With HSE06, we obtain for the (11-20) surface of AuCu2Sn3 (R-3) (10.9 Å film) a calculated electronic band gap of 0.00 eV.

With r2SCAN, we obtain for monoclinic HfZrS3 (hafnium zirconium sulfide) (C2/m, No. 12) a calculated electronic band gap of 0.00 eV.